{"compound": "a single Rh adatom on Cu(110)", "method": "transition-state theory on PBEsol with r2SCAN+rVV10's prefactor", "remark": "the same calculation in r2SCAN+rVV10 missed its lab check on barriers", "Γ_hop per path in the easiest direction at 25 °C [s⁻¹]": 90000, "Γ_hop per path in the easiest direction at 100 °C [s⁻¹]": 2.8e+06, "Γ_hop per path in the easiest direction at 250 °C [s⁻¹]": 1.4e+08, "Γ_hop per path in the easiest direction at 400 °C [s⁻¹]": 1.2e+09}